| Crystal | System | Theory | Remark | Result |
|---|---|---|---|---|
| InGaZnO₄ with an amorphous structure | Zn atom (bonded to 4 O; to 5 O without the defect; 2.38 Å from the defect) at an O vacancy with one H 3.5 Å away (charge -1; as H on metal; the missing O was bonded to 3 In and 1 Zn; the metals nearest to the vacant site are Zn at 1.5 Å, Zn at 1.7 Å, Zn at 1.8 Å, Zn at 2.4 Å and Zn at 3.2 Å) | LAK on r²SCAN geometries | such values missed their lab check; a learned potential made the glass; metals trap two of the electrons, and in HSE06 such forms are almost never as stable as charge +1; includes a lasting rearrangement of the glass | ⁶⁷Zn C_Q 27.3 MHz |
| amorphous Ga-Zn-O with Ga:Zn = 1:2 | Zn atom (bonded to 4 O; 3.37 Å from the defect) at an O vacancy (charge 0; the missing O was bonded to 1 Ga and 3 Zn; nearest metals Zn at 1.4 Å, Ga at 1.7 Å, Zn at 1.9 Å, Zn at 2.4 Å and Zn at 3.4 Å) | HSE06 on r²SCAN geometries | such values missed their lab check; a learned potential made the glass | ⁶⁷Zn C_Q -13.8 MHz |
| amorphous InGaZnO_x (In/Ga/Zn molar ratio 1/3/6) | Zn atom (bonded to 4 O; 2.74 Å from the defect) at an O vacancy holding two H (charge +2; as one H on metal and a hydroxyl; the missing O was bonded to 2 Ga and 1 Zn; nearest metals Ga at 1.8 Å, Ga at 1.9 Å, Zn at 2.6 Å, Zn at 3.2 Å and Ga at 3.4 Å) | r2SCAN | such values missed their lab check; a learned potential made the glass | ⁶⁷Zn C_Q 18.7 MHz; asymmetry parameter η of the electric field gradient tensor 0.46 |
| amorphous Ga-Zn oxide (Ga:Zn = 2:1) | Zn atom (bonded to 3 O and 1 H; to 4 O without the defect; 1.90 Å from the defect) at interstitial H (charge -1; as H on metal; nearest metals Ga at 1.6 Å, Zn at 1.9 Å, Ga at 3.0 Å, Ga at 3.3 Å and Ga at 3.6 Å) | LAK on r²SCAN geometries | such values missed their lab check; a learned potential made the glass; usually not the lowest form at this charge; includes a lasting rearrangement of the glass | ⁶⁷Zn C_Q 35.5 MHz |